Computed values

centrosymmetric orthorhombic (Pbcn) HfO2 with Sc dopants on 6.25% and P dopants on 6.25% of the metal sites, σ = 0, single SQS configuration, Hf28Sc2P2O64 | r2SCAN+rVV10 | average QTAIM atomic charge of Sc: 2.14 e | average QTAIM atomic charge of Hf: 2.73 e | average QTAIM atomic charge of P: 3.70 e | average QTAIM atomic charge of O: -1.38 e